parallel-stacked 4-layer MoSe2 with an AbA BcB AbA BcB sequence (stacking read from the bottom up, capitals denote anions, electrostatically doped in a symmetric double-gate geometry, carrier temperature 300 K, ions clamped) was studied in rev-vdW-DF2 (remark: not checked against measurements), where its share of the carriers on layer 1 from the bottom with 3×10¹³ holes per cm² equals 0.17, its share of the carriers on layer 2 from the bottom with 3×10¹³ holes per cm² equals 0.34, its share of the carriers on layer 3 from the bottom with 3×10¹³ holes per cm² equals 0.30, its share of the carriers on layer 4 from the bottom with 3×10¹³ holes per cm² equals 0.19, its share of the carriers on layer 1 from the bottom with 1×10¹³ holes per cm² equals 0.12 and its share of the carriers on layer 2 from the bottom with 1×10¹³ holes per cm² equals 0.41.